Simulation summary

At the EAM (force field) level, Ti6CuPd (Pm-3, #200) shows a V/N of 17 Å³ per atom.
At the vdW-DF3-opt1 level, ZnRhIn2 (P4/mmm, #123) shows an electronic DOS in a window of about ±0.2 eV centered on the Fermi energy of 0.348 states/eV per atom and a mean Fermi velocity ⟨vF⟩ of 6.854 10⁵ m/s.